Computed values

LaCuSnS3 (space group Ama2) by PET-OMat-S (machine-learned potential) => arithmetic mean of the Voigt and Reuss shear moduli 11.49 GPa, E$_{VRH}$ 30.38 GPa, Poisson's ratio from the Hill-averaged bulk and shear moduli 0.323, longitudinal wave speed c$_L$ in a polycrystal 3.047 km s⁻¹, transverse elastic wave velocity in the polycrystal 1.560 km s⁻¹, θ$_D$ from elastic constants 179.2 K